According to r2SCAN, a Te dopant on an O site in low quartz (silica) (ground-state structure at each charge state q) (remark: not checked against measurements) has a relaxation volume (charge 0) of 52.2 Å³, a slope of the formation energy with tensile biaxial strain in the (001) plane (charge 0) of -227 meV/%, a slope of the formation energy with tensile strain under uniaxial stress along [100] (charge 0, minimum over orientations) of -142 meV/% and a slope of the formation energy with tensile strain under uniaxial stress along [100] (charge 0, maximum over orientations) of -60 meV/%.
At the harmonic transition-state theory on rev-vdW-DF2 level, the reaction SiF2(CH3)2* → SiF2CH3* + CH3* on Ru(0001) (remark: this method missed its lab check on barriers) shows a log10 of the forward rate constant in s⁻¹ (200 °C) of 3.1, a log10 of the forward rate constant in s⁻¹ (300 °C) of 4.4, a log10 of the forward rate constant in s⁻¹ (400 °C) of 5.3, a log10 of the backward rate constant in s⁻¹ (300 °C, per site at unit coverages) of -2.3 and a log10 of the reaction probability per collision from the gas (300 °C) of -8.2.
According to binary-encounter-Bethe (BEB) theory on Hartree-Fock orbitals with an ωB97M-V threshold, gaseous Ca(allyl) (name: (allyl)calcium) (remark: not checked against measurements) has a total electron-impact ionization cross section at 8 eV of 2.34 Å², a total electron-impact ionization cross section at 10 eV of 3.93 Å², a total electron-impact ionization cross section at 12 eV of 5.07 Å², a total electron-impact ionization cross section at 15 eV of 6.59 Å², a total electron-impact ionization cross section at 20 eV of 8.78 Å² and a total electron-impact ionization cross section at 30 eV of 11.3 Å².
According to transition-state theory on PBE0-D3(BJ) on r2SCAN+rVV10 geometries, one Ne atom in a-SiCN:H with 39 at.% H (modeled as Si36N22C28H54) (remark: not checked against measurements; the glass is a bond-switching model; uncertain by an order of magnitude or more; a real film may be far more permeable) has a log10 of the permeability in mol/(m s Pa) (dilute gas, 25 °C, median over 5 cells) of -16.5, a log10 of the permeability in mol/(m s Pa) (dilute gas, 200 °C, median over 5 cells) of -15.4 and a log10 of the permeability in mol/(m s Pa) (dilute gas, 400 °C, median over 5 cells) of -14.8.